Computed values

| Compound | Case | Theory | Remark | Tail-group tilt (from surface normal) [°] |
|---|---|---|---|---|
| bare β-Ga2O3(010) | ordered monolayer of the sulfonic acid C4H10O3S (R-SO3H → RSO3* + H*, R = butyl, H* on a surface anion), 1.46 molecules per nm², 1 per cell | rev-vdW-DF2 | this kind of calculation missed its lab check; such tilts were far too large | 82 |
| Ag(111) (clean surface) | ordered monolayer of the thiol C11H25NS (R-SH → RS* + ½ H2, R = 11-aminoundecyl), 4.63 × 10¹⁴ molecules/cm², 1 per cell | rev-vdW-DF2 | this kind of calculation missed its lab check; without the metal adatoms that real thiolates bind; such tilts were far too large | 38 |
| clean (10-10) facet of AlN | ordered monolayer of the amine C18H39N (R-NH2 → RNH2*, R = octadecyl), 3.24 × 10¹⁴ molecules/cm², 1 per cell | rev-vdW-DF2 | this kind of calculation missed its lab check; such tilts were far too large; protons moved, so the layer isn't quite the equation's product | 54 |
| bare Al(111) | ordered monolayer of the thiol C12H26S (R-SH → RS* + ½ H2, R = dodecyl), 4.84 molecules per nm², 1 per cell | rev-vdW-DF2 | this kind of calculation missed its lab check; such tilts were far too large | 35 |
| Pt(111) (clean surface) | ordered monolayer of the phosphonic acid C12H11O3P (R-PO(OH)2 → RPO3H* + ½ H2, R = biphenyl-4-yl), 3.75 × 10¹⁴ molecules/cm², 1 per cell | rev-vdW-DF2 | this kind of calculation missed its lab check; such tilts were far too large | 32 |
| Ni(111) (clean surface) | ordered monolayer of the thiol C18H38S (R-SH → RS* + ½ H2, R = octadecyl), 3.85 × 10¹⁴ molecules/cm², 1 per cell | rev-vdW-DF2 | this kind of calculation missed its lab check; such tilts were far too large | 48 |
| bare tetragonal SrTiO3(001), TiO2-ended | ordered monolayer of the sulfonic acid C12H26O3S (R-SO3H → RSO3* + H*, R = dodecyl, H* on a surface anion), 3.3 × 10¹⁴ molecules/cm², 1 per cell | rev-vdW-DF2 | this kind of calculation missed its lab check; such tilts were far too large | 56 |
| clean (10-10) facet of GaN | ordered monolayer of the alcohol C10H5F17O (R-OH → RO* + H*, R = 1H,1H,2H,2H-perfluorodecyl, H* on a surface anion), 3.04 × 10¹⁴ molecules/cm², 1 per cell | rev-vdW-DF2 | this kind of calculation missed its lab check; such tilts were far too large | 42 |
| clean (110) facet of RuAl | ordered monolayer of the alkyne C12H5F17 (R-C≡CH → RCC* + ½ H2, R = 1H,1H,2H,2H-perfluorodecyl), 2.66 × 10¹⁴ molecules/cm², 1 per cell | rev-vdW-DF2 | this kind of calculation missed its lab check; r2SCAN+rVV10's magnetism here may be an artefact; such tilts were far too large | 51 |
| bare wurtzite ZnO(10-10) | ordered monolayer of C6H6O (R-OH → RO* + H*, R = phenyl, H* on a surface anion), 2.98 molecules per nm², 1 per cell | rev-vdW-DF2 | this kind of calculation missed its lab check; such tilts were far too large | 66 |
| bare monoclinic HfO2(-111) | ordered monolayer of the phosphonic acid C7H9O3P (R-PO(OH)2 → RPO3H* + H*, R = benzyl, H* on a surface anion), 2.29 molecules per nm², 1 per cell | rev-vdW-DF2 | this kind of calculation missed its lab check; such tilts were far too large; protons moved, so the layer isn't quite the equation's product | 88 |
| Re(0001) (clean surface) | ordered monolayer of the amine C8H19N (R-NH2 → RNH2*, R = octyl), 5.08 × 10¹⁴ molecules/cm², 1 per cell | rev-vdW-DF2 | this kind of calculation missed its lab check; such tilts were far too large | 29 |
| pristine (001) facet of monoclinic-phase WO₃ | ordered monolayer of the carboxylic acid C7H5F9O2 (R-COOH → RCOO* + H*, R = 1H,1H,2H,2H-perfluorohexyl, H* on a surface anion), 1.84 × 10¹⁴ molecules/cm², 1 per cell | rev-vdW-DF2 | this kind of calculation missed its lab check; such tilts were far too large; protons moved, so the layer isn't quite the equation's product | 68 |